r²SCAN predicts that a Ti7V2Sn2C6N2(0001) slab in P-3m1 has a WF of 4.87 eV.
r²SCAN predicts that a LaCoSn2(100) slab in Cmcm has a WF of 3.78 eV.